compound, space group, system, theory, "shortest C–Zn separation, defect charge 0 [Å]", "Δr(C) from the lattice site, q = 0 [Å]", "shortest C–Zn separation, defect charge -1 [Å]", "Δr(C) from the lattice site, q = -1 [Å]", "shortest C–Zn separation, defect charge -2 [Å]", "Δr(C) from the lattice site, q = -2 [Å]"
zinc-blende ZnSe, F-43m, C on Se's site, HSE06, 2.06, 0.10, 1.98, 0.08, 1.95, 0.02